formula & system & method & shortest O-Cu bond length between adsorbate and surface [Å] \\
\hline
atomic O adsorbed on bare Cu(110) & coverage 0.93 per nm² & rev-vdW-DF2 & 2.03 \\